Calculated properties

InGaZnO₄ in the amorphous phase, Zn atom (bonded to 5 O; 3.31 Å from the defect) at an O vacancy holding one H (charge +1; as H on metal; the missing O was bonded to 2 Ga and 1 Zn; nearest metals Ga at 1.9 Å, Zn at 2.4 Å, Ga at 2.9 Å, Ga at 3.0 Å and In at 3.5 Å) by HSE06 on r2SCAN geometries (remark: such values missed their lab check; a learned potential made the glass; the sign means little, as η is near 1) → ⁶⁷Zn quadrupolar coupling constant C_Q -10.1 MHz
amorphous indium gallium zinc oxide with an atomic ratio of In:Ga:Zn = 1:1:2, Zn atom (bonded to 4 O; 4.00 Å from the defect) at an O vacancy (charge 0; the missing O was bonded to 1 Ga and 3 Zn; nearest metals Ga at 1.4 Å, Zn at 1.7 Å, Zn at 2.0 Å, Zn at 2.2 Å and In at 2.9 Å) by HSE06 on r2SCAN geometries (remark: such values missed their lab check; a learned potential made the glass) → ⁶⁷Zn quadrupolar coupling constant C_Q 22.2 MHz
amorphous indium gallium zinc oxide with an atomic ratio of In:Ga:Zn = 1:3:2, Zn atom (bonded to 4 O; 2.88 Å from the defect) at interstitial H (charge -1; as H on metal; nearest metals Ga at 1.6 Å, Ga at 2.5 Å, Zn at 2.8 Å, Zn at 2.9 Å and Zn at 3.4 Å) by LAK on r2SCAN geometries (remark: such values missed their lab check; a learned potential made the glass; usually not the lowest form at this charge; includes a lasting rearrangement of the glass) → ⁶⁷Zn quadrupolar coupling constant C_Q 28.0 MHz
amorphous indium gallium zinc oxide with an atomic ratio of In:Ga:Zn = 1:3:6, Zn atom (bonded to 4 O at 1.90 to 2.08 Å), defect-free, melt-quenched sample 3 by HSE06 on r2SCAN geometries (remark: such values missed their lab check; a learned potential made the glass) → ⁶⁷Zn quadrupolar coupling constant C_Q -17.0 MHz
amorphous In-Zn-O with In:Zn = 1:3, Zn atom (bonded to 4 O; 2.40 Å from the defect) at interstitial H (charge -1; as H on metal; nearest metals In at 2.0 Å, In at 2.1 Å, Zn at 2.4 Å, Zn at 2.6 Å and Zn at 2.7 Å) by HSE06 on r2SCAN geometries (remark: such values missed their lab check; a learned potential made the glass; usually not the lowest form at this charge) → ⁶⁷Zn quadrupolar coupling constant C_Q -26.3 MHz